DFT results

With r2SCAN, we obtain for LaRhH₂ (space group P4/mmm) an absorption of a small sphere in water (400 to 700 nm) of 22 μm²/μm³ and an absorption of a small sphere in water (700 to 1350 nm) of 9.8 μm²/μm³.
With r2SCAN+rVV10, we obtain for AgNbO(SeO3)2 (space group Cmcm) a shear modulus of 38.4 GPa, a Young's modulus of 92.2 GPa, a Poisson ratio of 0.20, a density of 5.18 g/cm³, a hydrostatic bulk modulus of 46.2 GPa and a universal anisotropy index of 2.4.
Calculations on FeGaGe (space group Fddd) with r2SCAN yield a plasma frequency of 4.11 eV, a rms Fermi velocity of 4.42 ×10⁵ m/s, a resistivity times mean free path of 15.3 ×10⁻¹⁶ Ω m², a lowest plasma frequency of 3.81 eV, a highest plasma frequency of 4.64 eV and a resistivity times mean free path along best axis of 12.8 ×10⁻¹⁶ Ω m².
With HSE06, we obtain for ordered BaSe₀.₅S₀.₅ (space group I4₁/amd) a calculated least direct gap of 2.92 eV and a calculated band gap with spin-orbit coupling of 2.82 eV.
With r2SCAN, we obtain for VMo₂ (space group I4/mmm) an electrons per atom (filled shells, V 3d) of 3.8, a band centre from the Fermi level (filled shells, V 3d) of -1.83 eV, an electrons per atom (filled shells, Mo 4d) of 5.3 and a band centre from the Fermi level (filled shells, Mo 4d) of -2.49 eV.
Calculations on Zn₂GaPN₄ (space group I-4) with r2SCAN yield an elastic constant (C16) of 0.4 GPa.
Calculations on NaBaNpCl₆ (space group P-31c) with r2SCAN+rVV10 shifted to the HSE06 gap yield a refractive index at 589 nm (across c) of 1.67 and a refractive index at 589 nm (along c) of 1.66.
Calculations on Li₂CaAl₂Ge₂ (space group R-3m) with r2SCAN yield a reflectance (450 nm) of 55 %, a reflectance (550 nm) of 52 %, a reflectance (633 nm) of 48 % and a reflectance (650 nm) of 47 %.
Calculations on ZnFeGeO4 (space group P4122) with r2SCAN+U yield a bulk modulus of 181 GPa.
Calculations on NiV9O15 (space group P-1) with r2SCAN+U yield a net moment of 0.60 μB per atom.
With r2SCAN, we obtain for RbNdBeF6 (space group P21/m) a volume of 14.7 Å³ per atom.
Calculations on Na2LaNpO6 (space group P21/c) with r2SCAN yield a volume of 14.6 Å³ per atom.